DFT results

low-density amorphous InGaZnO4 (5.53 g/cm³), Ga atom (bonded to 4 O; 3.01 Å from the defect) at interstitial H (charge -1; as a hydroxyl; nearest metals Zn at 2.5 Å, Ga at 2.6 Å, In at 2.7 Å, Zn at 2.8 Å and Ga at 3.0 Å); r2SCAN (remark: not checked against measurements; a learned potential made the glass; the structure isn't a minimum in HSE06; metals trap two of the electrons, and in HSE06 such forms are almost never as stable as charge +1; includes a lasting rearrangement of the glass; without the cell's charged background, about 0.2 eV higher per unit of positive charge; with the core hole its sign may differ); Ga 1s BE shift (initial state only) vs. mean Ga BE of the defect-free film 0.53 eV; change in the atom's initial-state Ga 1s binding energy on introducing the defect 0.21 eV